DFT results

At the PBE+D3(BJ) level, Mo3ReS8 (#25) shows a near-Fermi-level density of states (DOS, window half-width ≈ 0.4 eV) of 0.241 states/eV per atom. At the LAK level, Ti3Mo3Al2C4 (#156) shows a near-Fermi-level density of states (DOS, window half-width ≈ 0.4 eV) of 0.402 states/eV per atom. At the r²SCAN+rVV10 level, orthorhombic palladium monosilicide shows a near-Fermi-level density of states (DOS, window half-width ≈ 0.4 eV) of 0.245 states/eV per atom. At the r²SCAN level, TaNSe (P21/c) (-0.8% uniaxial strain along [010]) shows a near-Fermi-level density of states (DOS, window half-width ≈ 0.4 eV) of 0.114 states/eV per atom. According to r²SCAN, ZrWSn2Se4S4 (#12) (+1.5% biaxial strain parallel to (100), zero out-of-plane strain) (remark: doubtful: the average over energy may be far from the value at the Fermi level itself, and can even change the other way) has a near-Fermi-level density of states (DOS, window half-width ≈ 0.4 eV) of 0.387 states/eV per atom. According to GGA-PBEsol, CSi2 (Cm) has a near-Fermi-level density of states (DOS, window half-width ≈ 0.4 eV) of 0.094 states/eV per atom, a Voigt–Reuss–Hill shear modulus of 88.43 GPa and an E_VRH of 219.6 GPa. At the LDA level, SbVSe4 (#187) (FM state) shows a near-Fermi-level density of states (DOS, window half-width ≈ 0.4 eV) of 0.620 states/eV per atom, a spin polarisation in the vicinity of the Fermi level of -12.22 % and a maximum site-projected spin moment of 0.585 μB. According to r²SCAN, In5GaSb6 (#12) (at 1 gigapascals) (remark: doubtful) has a near-Fermi-level density of states (DOS, window half-width ≈ 0.4 eV) of 0.504 states/eV per atom. At the PBEsol+SOC level, Ba3LaSi8 (#65) shows a near-Fermi-level density of states (DOS, window half-width ≈ 0.4 eV) of 0.531 states/eV per atom. At the r²SCAN level, Lu2Zn17 (#166) (+2.4% biaxial strain parallel to (0001), zero out-of-plane strain) shows a near-Fermi-level density of states (DOS, window half-width ≈ 0.4 eV) of 0.222 states/eV per atom, a strain energy of 12.11 meV/atom and a mean in-plane stress σ∥ (positive = tensile) of 5.032 GPa. At the LDA level, HfZrMn4 (#186) (FM state) shows a near-Fermi-level density of states (DOS, window half-width ≈ 0.4 eV) of 1.348 states/eV per atom and a maximum site-projected spin moment of 0.000 μB. At the SCAN level, PtCdPb (#215) shows a near-Fermi-level density of states (DOS, window half-width ≈ 0.4 eV) of 0.429 states/eV per atom. According to GGA-PBE, MoW4Ge3Si7 (Cm) has a near-Fermi-level density of states (DOS, window half-width ≈ 0.4 eV) of 0.163 states/eV per atom. According to r²SCAN, PtMo2ReS8 (P3m1) has a near-Fermi-level density of states (DOS, window half-width ≈ 0.4 eV) of 0.374 states/eV per atom, a spin polarisation in the vicinity of the Fermi level of 15.92 % and a maximum site-projected spin moment of 0.561 μB. According to GGA-PBEsol, W3ReO12 (Pmm2) has a near-Fermi-level density of states (DOS, window half-width ≈ 0.4 eV) of 0.143 states/eV per atom. At the r²SCAN+D3(BJ) level, Nb4S5Se3 (P3m1) (+1% biaxial strain in the (0001) plane) (remark: doubtful) shows a near-Fermi-level density of states (DOS, window half-width ≈ 0.4 eV) of 0.680 states/eV per atom.